Simulation summary

Calculations on Ag2HgSiSe3Te (Cm) with LDA (remark: doubtful: it includes the strain energy of another functional's geometry) yield a formation energy of -0.14 eV/atom.
Calculations on Zr<sub>3</sub>Ti<sub>2</sub>Ag (P4/mmm) with PBEsol yield a formation energy of -0.03 eV/atom.
Calculations on ordered YTe<sub>0.5</sub>S<sub>0.5</sub> (P6<sub>3</sub>/mmc) with r2SCAN+SOC (remark: doubtful: it includes the strain energy of another functional's geometry) yield a formation energy of -1.97 eV/atom.
With LDA, we obtain for BeHg<sub>3</sub>S<sub>4</sub> (Amm2) a formation energy of -0.39 eV/atom.
With HSE06, we obtain for MgTiO<sub>3</sub> (P-1) a formation energy of -3.01 eV/atom. Measurements on MgTiO3 (R-3) find a formation enthalpy of -1571.1 kJ/mol (298 K).
Calculations on Ir<sub>3</sub>PtCu<sub>4</sub> (C2/m) with rVV10 (remark: doubtful: it includes the strain energy of another functional's geometry) yield a formation energy of 0.18 eV/atom.
With HSE06, we obtain for EuZnIn (Imm2) a formation energy of -0.44 eV/atom.
With PET-OMat-S (machine-learned potential), we obtain for Ti2V4Co5Ir (Imm2) a formation energy of -0.24 eV/atom.